First-principles data

* cristobalite-like germanium diselenide [I-42d], Ni_Ge center: r²SCAN+rVV10 with HSE06 band edges (remark: less sure for a partly filled d or f shell; this method missed its lab check) donor level (+/0) above Ev 0.18 eV, donor level (+/0) below Ec 2.19 eV, acceptor level (0/−) above Ev 0.77 eV, acceptor level (0/−) below Ec 1.61 eV, double acceptor level (−/2−) above Ev 1.54 eV, double acceptor level (−/2−) below Ec 0.83 eV
* F-covered monoclinic HfO2(-111), 18.3 F atoms/nm², reaction Hf(SCH3)2* + F* + CH3SH(g) → Hf(SCH3)3* + HF(g) at a top Hf atom (originally bonded to 6 F; already out on the surface, 6.3 Å from its lattice site), rebuilt surface, 1.31 nm² simulation cell: rev-vdW-DF2//r²SCAN+rVV10 (remark: not checked against measurements; includes a rearrangement of the surface; the surface has many rebuilt forms, and lower ones may exist; the surface is metastable, as it has a lower form) reaction energy for uptake of the ligand 0.80 eV
* neutral Lu atom interacting with a neutral Pb atom in vacuum, lowest-energy state found, classical scattering from the repulsive branch, as a function of c.m. collision energy: scalar-relativistic Hartree-Fock (remark: not checked against measurements) cross section for momentum transfer at an energy of 100 eV 6.02 Å², cross section for momentum transfer at an energy of 300 eV 3.85 Å², cross section for momentum transfer at an energy of 1000 eV 2.25 Å², cross section for momentum transfer at an energy of 3000 eV 1.31 Å²
* one B atom on free-standing monolayer 1H-WSe2 lacking two Se atoms, one from each face and as near each other as possible: RPBE-D3(0) on r²SCAN+rVV10 geometries (remark: r2SCAN+rVV10 missed the one such barrier measured; bonds of the sheet break open; only between two bound sites, not for getting free; leaving the opening costs more; partly strain, at r2SCAN+rVV10's lattice constant) ΔE‡ for passage through the sheet (from the landing site) 0.54 eV
* α-cristobalite SiO2(101) surface with 4.9 single silanol groups per nm², band of the bend of OH bonded to Si (mixed with the Si-O stretch of OH bonded to Si; motion of the slab's own bonds; the lower in wavenumber of 2 such; 4 modes per cell) at the reacting site after the step O-H* + MoOCl4 → O-MoOCl3* + HCl, 1.6 nm² supercell: PBEsol (remark: not checked against measurements; the product may have lower forms; rough, from few k-points) IR band intensity per simulation cell (sum over both field directions parallel to the surface) 490 km/mol
* gas-phase reaction CH3CH2N(CH3)CH3 → HN(CH3)2 + C2H4: r²SCAN+rVV10//PBE0-D3(BJ) (remark: not checked against measurements) ΔH_298K of reaction 96.3 kJ mol⁻¹
* zinc-blende Si0.5Ge0.5, Zn_Si center, an ordered alloy, charge 0, spin 1, about C3v symmetry, nucleus: Si with 4 Ge at 2.37 to 2.41 Å, 2.37 Å from the atom with the most spin, mean of 3 alike: HSE06 (remark: probably depends on the cell's size) Voronoi spin population of the atom 0.011 electrons, site-projected net spin of s character (PAW sphere) -0.001 electrons, local p-channel spin population (PAW-sphere projection) 0.003 electrons, integrated d spin density inside the atomic PAW sphere 0.002 electrons
* bare Ni(111), ordered monolayer of the sulfonic acid C6H6O3S (R-SO3H → RSO3* + ½ H2, R = phenyl), 4.81 molecules per nm², 2 per cell: optB88-vdW on rev-vdW-DF2 geometries (remark: not checked against measurements; noisy by about 0.05 eV) φ (uncoated substrate) 5.38 eV
* Si2N2O [Cmc21], F on O's site next to P on Si's site, charge +1, spin 1/2, about C1 symmetry, nucleus: P with 3 N at 1.64 to 1.65 Å, part of the defect and with the most spin: PBEsol on HSE06 geometries (remark: the isotropic part lacks core polarization; in a test radical the isotropic part was over 25% off the all-electron value) ³¹P isotropic hyperfine interaction a_iso 1756 MHz, dipolar ³¹P hyperfine coupling T (A∥ = A_iso + 2T) 158 MHz
* reactant complex of the gas-phase protolysis Al(CH3CH(CH3)O)(CH3)(NH2) + NH3 → Al(CH3CH(CH3)O)(NH2)2 + CH4, calculated as a singlet: ωB97M-V//ωB97X-D3(BJ) (remark: not checked against measurements) enthalpy minus the summed enthalpies of the isolated reactants, all at 298 K -93.6 kJ mol⁻¹
* encounter complex of TaCl5 and GeH2 preceding the gas-phase insertion that yields Ta(GeH2Cl)Cl4, calculated as a singlet: ωB97M-V//ωB97X-D3(BJ) (remark: not checked against measurements) enthalpy minus the summed enthalpies of the isolated reactants, all at 298 K -103.6 kJ mol⁻¹
* cubic trinickel aluminide (Ni3Al) [Pm-3m], N trapped at a vacancy of Al, N coordinated by 5 Ni, one Ni_Al antisite, vacancy formation included, N from NH3 releasing H2, removed Al referenced to elemental Al: PBEsol on rescaled r²SCAN geometries (remark: not checked against measurements; run without spin, though r2SCAN would give the crystal moments) E_sol (no ZPE) 4.05 eV, solution energy E_sol with r²SCAN ZPE 3.66 eV
* ScCl3 on the Sc/Si-terminated ScSi(010) surface (c < a < b setting): RPBE//rev-vdW-DF2 (remark: the same calculation in rev-vdW-DF2 missed its lab check) adsorption energy (negative values indicate binding) -2.87 eV, E_form (ref. Sc(s), HCl(g), H2(g)) -7.26 eV
* reaction Si3H8* → SiH3SiH2* + SiH3* on Si-terminated tetragonal MoSi2(112) precovered with 5.6 I per nm², 1.24 nm² surface supercell: harmonic transition-state theory on RPBE//rev-vdW-DF2 (remark: the surface itself rearranges; the barrier may be far too high, as the path may not begin at the reactant's lowest pose; the layer rearranges into a higher form than its reference, and a lower one may exist; the search may have missed a lower arrangement of the layer; only an estimate, as no saddle converged; the reactant is unbound in this method, so this means little) 200 °C forward rate constant, log10(k/s⁻¹) -30.0, 300 °C forward rate constant, log10(k/s⁻¹) -22.9, 400 °C forward rate constant, log10(k/s⁻¹) -17.9
* reaction AlH2* + CuI* → AlH2I* + Cu* on Al/Cu-terminated η2-CuAl(001) (axes b < c < a): RPBE//rev-vdW-DF2 (remark: this method puts whole depositions too far uphill) energy of reaction with all species adsorbed separately 0.25 eV
* cubic gallium antimonide (GaSb) [F-43m], compressive loading in the [111] direction, uniaxial stress state: r²SCAN volumetric strain (expansion positive) under 12% compressive strain -6.2 %, volumetric strain (expansion positive) under 14% compressive strain -7.3 %
* inward S diffusion step at the CoAl(110) surface terminated by Al and Co, S coverage 1.5 nm⁻², inward, lowest-energy surface site → lowest-energy site at 2.15–4.3 Å depth: rev-vdW-DF2 (remark: not checked against measurements; the saddle leads to a state with a displaced host atom) overall classical barrier height (ZPE excluded) 7.75 eV, zero-point energy correction to the barrier 0.02 eV, pre-exponential factor at 300 °C 1.4e+12 s⁻¹
* wurtzite ZnO(0001) with a bridging hydroxyl coverage of 5.6 OH/nm², reaction O-Sn(NMe2)3* + H2O → O-Sn(NMe2)2(OH)* + HNMe2 (co-reactant's ligand exchange; following O-H* + Sn(NMe2)4 → O-Sn(NMe2)3* + HNMe2; the grafted Sn is bonded to one O and one OH of the surface), surface cell area 1.08 nm²: r²SCAN+rVV10 (remark: the polar slab has an unscreened field) change in activation energy on including ZPE, with the adsorbed state as the initial state -0.13 eV, difference in zero-point energy between the transition state and the separated reactants 0.00 eV, zero-point vibrational contribution to ΔE_ads in the pre-reaction state 0.13 eV, ZPE(separated products) − ZPE(separated reactants) 0.12 eV
* In-Ga-Zn oxide (amorphous, 2:1:2 metal atomic ratio), O atom (bonded to 3 In; 3.01 Å from the defect) at interstitial H (charge -1; as H on metal; nearest metals Zn at 1.6 Å, Ga at 1.8 Å, In at 2.8 Å, In at 3.1 Å and In at 3.3 Å): HSE06 on r²SCAN geometries (remark: such values missed their lab check; a learned potential made the glass; usually not the lowest form at this charge) ¹⁷O quadrupolar coupling constant C_Q 4.45 MHz
* polar orthorhombic (Pca21) Hf0.5Zr0.5O2 with Al on 12.5% of the cation sites and Mo on 6.25% of the cation sites, stress-free, one quasi-random Hf13Zr13Al4Mo2O64 cell, lowest unconstrained path found for polarization reversal in 32 formula units: PBEsol (remark: not checked against measurements; the saddle is unconfirmed) switching barrier Eb 5.6 meV per formula unit
* W(NtBu)2(NMe2)2 adsorbed on hydroxylated β-Ga2O3(010), with 5.8 terminal OH and 5.8 bridging OH per nm², coverage 0.49 per nm², intact: HSE06-D3//r²SCAN+rVV10 (remark: not checked against measurements; at best metastable, as a reacted form is lower in r2SCAN+rVV10) E_ads (negative for stable adsorption) -1.49 eV
* amorphous gallium-zinc oxide (1:2 Ga:Zn), Ga atom (bonded to 4 O; 3.58 Å from the defect) at interstitial H (charge -1; as a hydroxyl; nearest metals Ga at 2.5 Å, Zn at 2.6 Å, Zn at 2.7 Å, Zn at 2.8 Å and Ga at 2.8 Å): LAK on r²SCAN geometries (remark: such values missed their lab check; a learned potential made the glass; metals trap two of the electrons, and in HSE06 such forms are almost never as stable as charge +1) gallium-71 quadrupolar coupling C_Q 13.0 MHz
* vacancy-compensated Sn-doped Zn0.67Mg0.33O in the layered hexagonal phase, kept flat, with 4.17% Sn and 4.17% vacancies per cation site, stress-free, Zn28Mg16Sn2O48 SQS supercell, one configuration: HSE06 on r²SCAN+rVV10 geometries (remark: not checked against measurements) valence-band-edge shift from the wurtzite phase, referenced to the anions 0.06 eV, conduction band edge position relative to the wurtzite conduction band edge, aligned at the anions 0.10 eV
* Mg at the Σ13 (431)[-111] symmetric tilt grain boundary in fcc Cu, one solute atom per 0.98 nm²: PBEsol (remark: the same calculation in r2SCAN missed its lab check) minimum segregation energy over all sites, relative to a substitutional site in bulk Cu (negative if bound) -0.79 eV